Simulation summary

According to DFT (LDA), the (10-10) face of GaInN2 (R-3m) (film thickness 5.5 Å) has a WF of 5.12 eV.
According to DFT-PBE, the (110) face of NbP (niobium monophosphide) (I4_1md) (film thickness 5.9 Å) has a WF of 3.81 eV.
According to DFT-PBEsol, the (010) face of C5HfNb2Ta2 (Cm) (film thickness 6.7 Å) has a WF of 3.39 eV.
According to DFT-PBE, the (111) face of 3C-metallic silver (film thickness 12.0 Å) has a WF of 4.49 eV. Experimentally, the (111) surface of Ag (Fm-3m) has a work function of 4.5 eV (single crystal, (111) face, 298 K, UPS secondary electron cutoff).
According to revPBE, the (010) surface of IrPtGeSi (P21/m) (3.6 Å film) has a WF of 4.51 eV.
According to DFT (LDA), the (100) face of C6Ti5W (C2/m) (film thickness 19.2 Å) has a WF of 4.38 eV.
At the DFT-PBEsol level, the (101) face of Ge2Ni2Sr (I4/mmm) (film thickness 11.5 Å) shows a WF of 4.42 eV.
At the DFT (LDA) level, the (100) surface of VNbO4 (P-421m) (9.4 Å film) shows a WF of 5.48 eV.
According to DFT-PBE, the (110) face of Al5Ni4Pt (P4/mmm) (film thickness 6.1 Å) has a WF of 4.61 eV.
At the r2SCAN+SOC level, the (100) face of Rh2Ru5 (C2/m) (film thickness 8.8 Å) shows a WF of 4.75 eV.
According to PBE+D3(BJ), a 2D sheet of CuO2Sn (P4mm) (thickness of 3 layers) (remark: doubtful: the k-mesh, or the interpolation on it, may be too coarse) has a WF of 5.18 eV.
At the DFT-PBE level, the (010) surface of HfTiGe2 (Amm2) (7.6 Å film) shows a WF of 3.87 eV.